Calculated properties

Compound & Case & Functional & Remark & Result \\
\hline
bare (111) slab of bixbyite-phase In2O3 & Hf atom (bonded to 3 N and 5 C, and to O of the surface) of intact adsorbed HfCp(NMe2)3, adsorbed at an areal density of 0.56/nm² & r2SCAN on r2SCAN+rVV10 geometries & at best metastable, as a reacted form is lower & net Bader charge of the hafnium atom in the ground state 2.35 e; Bader charge on Hf in the core-hole state, including the charge of the hole 2.29 e; Bader electron gain ΔN of the adsorbate in response to core ionization (overestimates the transferred charge) 0.26 \\
clean (-111) face of ZrO2 in the monoclinic phase & F atom (bonded to Zr of the surface) of the adsorbed product of the step WF5* → WF4* + F* (earlier: WF6 dissociates at its bond to F), adsorbed at an areal density of 0.75/nm² & r2SCAN ΔSCF on r2SCAN+rVV10 geometries & not checked against measurements; the product may have lower forms & F 1s binding energy minus that of F bonded to W in gaseous WF6 -4.66 eV; F 1s BE shift, initial-state part (reference: F bonded to W in gas-phase WF6) -3.21 eV; final-state term of ΔBE(F 1s) vs. gas-phase WF6 (reference F bonded to W) -1.45 eV \\
(110) MgF2 & reaction Mg(C2H5)* + F* + Zn(C2H5)2(g) → Mg(C2H5)2* + ZnF(C2H5)(g) at a top Mg atom (originally bonded to 5 F), surface area of 1.58 nm² per cell & RPBE//r2SCAN+rVV10 & not checked against measurements & ligand-uptake reaction energy 2.90 eV \\
the reaction Ni(tmeda)Cl2* + Al* → Ni(tmeda)Cl* + AlCl* on Al/Ni-terminated NiAl(110) precovered with 12.2 Al per nm² & 1.64 nm² cell, tmeda: tetramethylethylenediamine & harmonic transition-state theory on rev-vdW-DF2 & this method missed its lab check on clean surfaces' barriers; an adsorbed state may be short-lived; it may split as it lands; the surface itself rearranges; may be too fast, as any rise to the separated fragments isn't counted & log10 k_fwd (s⁻¹ per site, unit coverages) at 200 °C 8.0; log10 k_fwd (s⁻¹ per site, unit coverages) at 300 °C 8.7; log10 k_fwd (s⁻¹ per site, unit coverages) at 400 °C 9.2 \\
amorphous In-Ga-Zn oxide (In:Ga:Zn = 1:1:2) & O atom (bonded to 1 Ga and 2 Zn; to 2 Ga and 1 Zn without the defect; 3.57 Å from the defect) at an O vacancy with one H 2.1 Å away (charge -1; as H on metal; the missing O was bonded to 2 Ga and 1 Zn; the metals nearest to the vacant site are Ga at 1.4 Å, Ga at 1.4 Å, Zn at 2.1 Å, In at 3.1 Å and Zn at 3.1 Å) & LAK on r2SCAN geometries & such values missed their lab check; a learned potential made the glass; metals trap two of the electrons, and in HSE06 such forms are almost never as stable as charge +1; the sign means little, as η is near 1 & NQCC C_Q for ¹⁷O -4.19 MHz \\
a-InGaZnO (In:Ga:Zn = 4:2:3) & O atom (neighbours Ga at 1.88 Å (which has 4 O), Ga at 1.91 Å (4 O), In at 2.19 Å (4 O); 2.44 Å from the defect) at an O vacancy holding one H (charge 0; as H on metal; the missing O was bonded to 3 In; nearest metals In at 2.1 Å, In at 2.2 Å, In at 2.3 Å, Ga at 3.0 Å and Zn at 3.4 Å) & LAK on r2SCAN geometries & a learned potential made the glass; it may ionize in a larger cell; this form is never the stable one in HSE06 & atomic s spin population ρs in the PAW sphere 0.011 electrons; p component of the local spin magnetization in the PAW sphere 0.053 electrons \\
gaseous MoCl4Br & name: bromotetrachloromolybdenum & binary-encounter-Bethe (BEB) theory on G0W0 levels//ωB97X-D3(BJ) & not checked against measurements & peak value of the total electron ionisation cross-section Q_ion 22.8 Å²; electron ionization (EI) cross-section peak energy 68 eV \\
amorphous In-Ga-O with In:Ga = 1:5 & Ga atom (bonded to 4 O; 2.71 Å from the defect) at an O vacancy (charge +2; the missing O was bonded to 1 In and 2 Ga; nearest metals Ga at 2.2 Å, In at 2.3 Å, Ga at 2.7 Å, Ga at 2.9 Å and Ga at 3.3 Å) & r2SCAN & such values missed their lab check; a learned potential made the glass & NQCC C_Q for Ga-71 20.3 MHz; EFG tensor asymmetry 0.19 \\
bare TiN(100) surface & C atom (bonded to F, and to N and 2 Ti of the surface) of intact adsorbed CF, adsorbed at an areal density of 0.86/nm² & PBEsol ΔSCF on r2SCAN+rVV10 geometries & its lab check passed, but had no case like this; at best metastable, as a reacted form is lower & C 1s BE (vs. EF, one-point calibration to experiment) 285.12 eV \\
Ni/Si-terminated NiSi(010) with F in a subsurface interstitial position & axes b < a < c, weakest-bound F of an adlayer of 10.4 atoms/nm² (6 per cell) moved into its most stable site no more than 2.15 Å below the surface, other F atoms left on the surface & r2SCAN+rVV10 on rescaled rev-vdW-DF2 geometries & the same calculation in rev-vdW-DF2 missed its lab check on pure metals; a whole plane shifted sideways, so it may depend on the slab's size; metastable, as a structure with a displaced host atom lies lower; reference state: metastable, as a structure with a displaced host atom lies lower & energy relative to the adsorbed state F* 3.57 eV \\
reaction IrF6* + H* → IrF5* + HF* on Si-terminated IrSi(011) (axes b < a < c) precovered with 10.2 H per nm² & in-plane cell area 1.57 nm² & harmonic transition-state theory on rev-vdW-DF2 & this method missed its lab check on clean surfaces' barriers; the barrier may be too low, as DFT didn't follow the whole path; DFT didn't follow the whole path; may be too fast, as any rise to the separated fragments isn't counted; further bonds break past the saddle & log10 k_fwd (s⁻¹ per site, unit coverages) at 200 °C -3.1; log10 k_fwd (s⁻¹ per site, unit coverages) at 300 °C 0.0; log10 k_fwd (s⁻¹ per site, unit coverages) at 400 °C 2.1 \\
zircon (ZrSiO4) & phosphorus–hydrogen complex (P_Si–H_i), charge -1, spin 1/2, about C1 symmetry, nucleus: O with 1 Si at 1.61 Å and 2 Zr at 2.19 to 2.20 Å, 2.2 Å from the atom with the most spin & HSE06 & this charge is never the stable one & ¹⁷O A-tensor eigenvalue of smallest magnitude 2.22 MHz; ¹⁷O principal hyperfine coupling constant (middle by magnitude) 7.57 MHz; ¹⁷O A-tensor eigenvalue of largest magnitude 8.03 MHz; core-polarization contribution to the ¹⁷O isotropic hyperfine coupling constant 0.65 MHz \\